formula; symmetry; system; functional; remark; result
Al1 Ge1 Te1; R-3m; -; r2SCAN+rVV10; -; "NN Al–Ge separation 2.45 Å; NN Al–Te separation 2.66 Å"
Cu1 Sc1 Se4 Zr1; Imma; electrons; r2SCAN + spin-orbit coupling; The undoped crystal's own electrons and holes change the coefficient by 10 μV/K or more up to 10¹⁹ per cm³ at 300 K, up to 10²⁰ at 600 K and up to 10²⁰ at 900 K, and the second set's often at heavier doping and lower temperature too. Those values, of which some even have their sign reversed, hang on the overlap, and on giving electrons and holes the same relaxation time. r2SCAN can close a real gap. HSE06 gives these bands a gap of 0.31 eV; "Seebeck coefficient S at T = 600 K and doping concentration 1e+18 cm⁻³ -4 μV K⁻¹; Seebeck coefficient S at T = 600 K and doping concentration 1e+19 cm⁻³ -23 μV K⁻¹; Seebeck coefficient S at T = 600 K and doping concentration 1e+20 cm⁻³ -96 μV K⁻¹; Seebeck coefficient S at T = 600 K and doping concentration 1e+21 cm⁻³ -72 μV K⁻¹"